Computed values

According to GGA-PBEsol, FePI in Pmn2$_{1}$, #31 has a CBM effective mass of 1.51 mₑ.
At the GLLB-SC level, Ga$_{2}$AlN$_{3}$ in P3m1, #156 (+2.25% shear strain between [1-100] and [0001]) shows a CBM effective mass of 0.22 mₑ.
At the GGA-PBE level, ScBi$_{3}$O$_{6}$ in P$\bar{3}$m1, #164 shows a CBM effective mass of 0.57 mₑ.
At the GGA-PBEsol level, ScBiAl$_{2}$O$_{6}$ in R3, #146 (+1.6% uniaxial strain along [0001]) shows a CBM effective mass of 0.61 mₑ.
According to DFT-LDA, K3Cl2I in P-6m2 (at 4 GPa) has a CBM effective mass of 0.41 mₑ.
According to PBE+D3(BJ), ScPS2Te2 in C2 has a CBM effective mass of 0.57 mₑ.
At the PBEsol+U level, NaReO$_{4}$ in I4$_{1}$/a, #88 shows a CBM effective mass of 2.92 mₑ.
At the GGA-PBEsol level, Ta$_{2}$O$_{5}$ in Pmmn, #59 (+0.5% biaxial strain in the (100) plane) shows a CBM effective mass of 0.43 mₑ.